Computed values

## underdense amorphous InGaZnO4 of density 5.53 g/cm³, Zn atom (neighbours O at 2.04, 2.12, 2.24 and 2.25 Å; H at 1.64 Å; nearest metal Ga at 2.92 Å; 1.64 Å from the defect) at interstitial H (charge -1; as H on metal; nearest metals Zn at 1.6 Å, Ga at 2.0 Å, Zn at 3.0 Å, Zn at 3.1 Å and In at 3.2 Å)
r2SCAN meta-GGA results
remark: not checked against measurements; a learned potential made the glass; usually not the lowest form at this charge; without the cell's charged background, about 0.2 eV higher per unit of positive charge; with the core hole its sign may differ
Zn 1s BE shift (initial state only) vs. mean Zn BE of the defect-free film: 0.33 eV
initial-state Zn 1s core-level binding energy shift relative to the same atom in the defect-free structure: -0.07 eV